MoHf2N3 (P-3m1) was studied in PET-MAD-S 1.6 (machine-learned potential), where its elastic constant C44 equals 173.5 GPa, its Poisson's ratio (Hill average) equals 0.325, its longitudinal speed of sound in a polycrystal equals 5.504 km/s, its transverse speed of sound in a polycrystal equals 2.801 km/s and its elastic Debye temperature equals 418.5 K. Within PET-OMat-S (machine-learned potential), Mo2GdKO6 (P4/mmm) is found to have an elastic constant C44 of 52.01 GPa. Within SevenNet-l3i5 (machine-learned potential), HfAl2SrO6 (P4/mmm) is found to have an elastic constant C44 of 123.3 GPa. Within PET-OMat-S (machine-learned potential), HgP2 (P4_32_12) is found to have an elastic constant C44 of 30.98 GPa, a Poisson's ratio (Hill average) of 0.277, a longitudinal speed of sound in a polycrystal of 3.871 km/s, a transverse speed of sound in a polycrystal of 2.150 km/s and an elastic Debye temperature of 247.7 K. Within PET-OMat-S (machine-learned potential), TiSiC2 (P6_3mc) is found to have an elastic constant C44 of 41.78 GPa, a Poisson's ratio (Hill average) of 0.310, a longitudinal speed of sound in a polycrystal of 8.860 km/s, a transverse speed of sound in a polycrystal of 4.645 km/s and an elastic Debye temperature of 677.0 K. WCd2GeO6 (R3) was studied in PET-OMat-S (machine-learned potential), where its elastic constant C44 equals 29.52 GPa. AlInAsSb (P3m1) was studied in PBE+D3(BJ), where its elastic constant C44 equals 20.99 GPa, its Poisson's ratio (Hill average) equals 0.287, its Vickers hardness (empirical estimate) equals 4.015 GPa, its longitudinal speed of sound in a polycrystal equals 4.281 km/s, its transverse speed of sound in a polycrystal equals 2.341 km/s and its elastic Debye temperature equals 253.1 K. Within MACE-MPA-0 (machine-learned potential), NiFe2Co (P4/mmm) is found to have an elastic constant C44 of 111.0 GPa.